DFT results

## MgZn2S2Se (I-4m2, no. 119)
SOGGA results
volume: 21.2 Å³ per atom

## La2GaNiB2N2 (P-4m2, no. 115)
HSE results
volume: 13.6 Å³ per atom

## Sr2TlInBr5Cl (P1, no. 1)
r²SCAN results
mean distance from Cl to its 4 nearest neighbours: 3.107 Å

## CdZn5Te6 (R3m, no. 160)
GGA-PBEsol results
remark: without LO-TO splitting
highest zone-center phonon: 199 cm⁻¹

## ScZrSi4 (F-43m, no. 216)
GGA-PBEsol results
volume: 15.1 Å³ per atom

## FrAgCu2Se2 (C2/m), -1% biaxial strain in the (010) plane
GGA-PBEsol results
static dielectric constant: 7.4

## Tl2TeS4 (I4/m)
r²SCAN results
calculated band gap: 1.16 eV

## ordered Ba0.5Sr0.5CaOSe (P3m1, no. 156), cell parameters taken from BaSrCa2O2S2
r²SCAN results
lowest optical phonon at the zone centre (negative if imaginary): 49.63 cm⁻¹

## CsNaSe (P4/nmm, no. 129), cell parameters taken from RbNaSe
B1WC results
calculated smallest direct gap: 3.445 eV

## ordered Cd0.25Hg0.5Zn0.25S (Cm, no. 8)
HISS+SOC results
lowest optical phonon at the zone centre (negative if imaginary): 29.39 cm⁻¹

## Mo6AlSi (Pm-3, no. 200)
HSE results
volume: 14.6 Å³ per atom

## CsRbSrSe2O8 (R3m, no. 160)
HSE results
density: 4.301 g/cm³
mean distance to the nearest neighbour: 1.892 Å
lattice constant a: 5.874 Å
lattice constant c: 22.94 Å
mean distance from Rb to its 10 nearest neighbours: 3.140 Å
mean distance from Cs to its 10 nearest neighbours: 3.150 Å

## Zn6S3Se2Te (P3m1, no. 156), (0001) biaxial strain, ε = -0.75%
Stillinger-Weber (force field) results
remark: without LO-TO splitting
highest zone-center phonon: 452 cm⁻¹

## TaNb3BC3 (Cm)
WC results
remark: doubtful: it includes the strain energy of another functional's geometry
energy of mixing from TaNb3B4 and TaNb3C4 in the Cm structure: 465.3 meV/atom

## beta-Al2TiO5 (Cmcm), +1% uniaxial strain along [001]
HSE results
calculated smallest direct gap: 5.030 eV

## Zr3SeTe5 (P3m1, no. 156), (0001) biaxial strain, ε = -0.8%
HSE06+D3(BJ) results
volume: 26.8 Å³ per atom